Computed values

β-gallia, Ca replacing Ga next to Li in an interstitial position, charge +1, spin 1/2, on the Ga site with 6 O at a mean 2.00 Å, about C1 symmetry, nucleus: Li with 4 O at 1.74 to 2.26 Å and 3 Ga at 2.34 to 2.54 Å, part of the defect, 5.21 Å from the atom with the most spin | DFT-HSE06 | contact hyperfine coupling to the lithium-7 nucleus: 0.00 MHz | ⁷Li dipolar hyperfine coupling T (A∥ = a_iso + 2T): 0.19 MHz | ⁷Li quadrupole coupling constant (QCC): -0.45 MHz | η: 0.28 | integrated spin magnetization in the atom's Voronoi volume: 0.000 electrons